Crystal & Space group & System & Functional & Remark & Result \\
\hline
Sn$_{3}$TaS$_{6}$Se$_{2}$ & Pm, #6 & - & rev-vdW-DF2 & - & volume 23.5 Å3/atom \\
ZrP$_{2}$O$_{6}$F$_{2}$ & P$\bar{3}$m1, #164 & 2D form, 3 layers & r2SCAN+D3(BJ) & - & IP 8.31 eV \\
VHf$_{6}$CN$_{6}$ & I4/mmm, #139 & - & r²SCAN & - & ΔE$_{f}$ -1.67 eV atom⁻¹ \\
AlIn$_{5}$P$_{4}$Sb$_{2}$ & P3m1, #156 & Sb-site S (site 1 of 2), 1 in 6 & GGA-PBEsol & doubtful: the k-mesh, or the interpolation on it, may be too coarse & net μ$_{spin}$ per cell 0.363 Bohr magnetons; max. atomic spin moment m$_{s}$ 0.050 Bohr magnetons \\
Sc3Al3SiN5 & Cm & close pair & r²SCAN & - & calculated E$_{LUMO}$ − E$_{HOMO}$ 0.000 eV \\
(100) InZn$_{2}$La$_{2}$ surface & P4/mbm, #127 & 10.8 Å film & AM05 & - & density of states within about 0.2 eV of the Fermi energy 0.872 states/eV per atom \\
Bi$_{2}$Pd$_{4}$Ba & P4$_{2}$/mnm, #136 & neutral vacant Bi site, 28-atom cell & r2SCAN+SOC & - & density of states within about 0.4 eV of the Fermi energy 0.540 states/eV per atom \\
Zr3Se & - & (110) film, about 8 Å thick, with Hf for the outermost Zr & mTASK & - & density of states within about 0.2 eV of the Fermi energy 0.880 states/eV per atom \\
LuY$_{3}$S$_{3}$O$_{4}$ & Amm2, #38 & - & MACE-MPA-0 (machine-learned potential) & - & volume 17.1 Å3/atom \\
Y$_{6}$AsSe$_{5}$ & C2/m, #12 & Se-site Cl (site 2 of 3), 1 in 15 & r2SCAN+rVV10+SOC & doubtful: it includes the strain energy of another functional's geometry & energy of substitution 1.25 eV \\
HgZn3Te4 & Pmm2 & As substituting for Te (next to 2 Hg and 2 Zn), 1 in 16 & r2SCAN+SOC & doubtful: it includes the strain energy of another functional's geometry & energy of substitution 0.86 eV \\
NiFeLa$_{2}$Ge$_{4}$ & Amm2, #38 & neutral Ni antisite on the Fe site, 32-atom cell & r²SCAN & - & density of states within about 0.4 eV of the Fermi energy 0.477 states/eV per atom; spin polarisation of the electronic states near the Fermi level -15.23 %; net μ$_{spin}$ per cell 7.642 Bohr magnetons; max. atomic spin moment m$_{s}$ 2.640 Bohr magnetons \\